CoPtAl (Cmcm), (100) surface | r²SCAN (remark: perhaps lowered by a distortion) | γ_surf 1.83 J m⁻²
Y5Cd4Al (P4/mmm), (112) surface | r²SCAN | γ_surf 1.19 J m⁻²